{"compound": "monoclinic hafnium(IV) oxide", "space_group": "No. 14", "system": "Lu_Hf-Ta_Hf, charge -1, spin 1/2, about C1 symmetry, nucleus: Hf with 7 O at 2.04 to 2.24 Å, 3.41 Å from the atom with the most spin", "method": "r2SCAN on HSE06 geometries", "remark": "hardly checked against measurements for such a metal; the isotropic part lacks core polarization", "A_iso(¹⁷⁷Hf) [MHz]": 20.5, "axial part (A∥ − A_iso)/2 of the ¹⁷⁷Hf hyperfine tensor [MHz]": -0.31}
{"compound": "ordered Hf0.5Zr0.5O2", "space_group": "No. 7", "system": "La_Hf-Ta_Hf, polar orthorhombic phase, Hf and Zr in alternate (001) planes, charge +1, spin 1/2, about C1 symmetry, nucleus: Hf with 7 O at 2.03 to 2.26 Å, 2.1 Å from the atom with the most spin", "method": "DD-PBE0 on HSE06 geometries", "remark": "a lower, rearranged state exists; the isotropic part lacks core polarization", "A_iso(¹⁷⁷Hf) [MHz]": -24.0, "axial part (A∥ − A_iso)/2 of the ¹⁷⁷Hf hyperfine tensor [MHz]": -0.87}
{"compound": "theta-aluminum(III) oxide", "space_group": "No. 12", "system": "Hf_Al-Si_Al, charge +1, spin 1/2, on the Al site with 4 O at a mean 1.77 Å and the Al site with 6 O at a mean 1.93 Å, about Cs symmetry, nucleus: Hf with 6 O at 2.03 to 2.25 Å, part of the defect and with the most spin", "method": "DD-PBE0 on HSE06 geometries", "remark": "hardly checked against measurements for such a metal; this charge is never the stable one; the orbital term is left out, and may be large; the isotropic part lacks core polarization", "A_iso(¹⁷⁷Hf) [MHz]": 229, "axial part (A∥ − A_iso)/2 of the ¹⁷⁷Hf hyperfine tensor [MHz]": -11.3}